{"compound": "cubic Fe(100) on tetragonal BaSrTi2O6(110) [perovskite (100)]", "method": "r2SCAN+rVV10 with HSE06 band edges", "remark": "this method failed a lab check: a barrier's change between two metals on one substrate", "electron injection barrier [eV]": 0.73, "hole injection barrier [eV]": 2.57}
{"compound": "fcc Pd(111) on monoclinic Y2SiO5(11-1)", "method": "r2SCAN+rVV10 with HSE06 band edges", "remark": "this method failed a lab check: a barrier's change between two metals on one substrate", "electron injection barrier [eV]": 3.60, "hole injection barrier [eV]": 2.96}